Calculated properties

underdense amorphous InGaZnO4 of density 5.53 g/cm³, O atom (neighbours Zn at 1.95 Å (which has 4 O), In at 2.08 Å (5 O), In at 2.08 Å (5 O); 3.44 Å from the defect) at an O vacancy holding one H (charge 0; as H on metal; the missing O was bonded to 3 In and 1 Ga; nearest metals In at 1.9 Å, Zn at 2.1 Å, In at 2.3 Å, Ga at 3.0 Å and Ga at 3.5 Å) by HSE06 on r2SCAN geometries (remark: a learned potential made the glass; this form is never the stable one in HSE06) -> net s spin on the atom (in its PAW sphere) 0.006 electrons, net p spin on the atom (in its PAW sphere) 0.051 electrons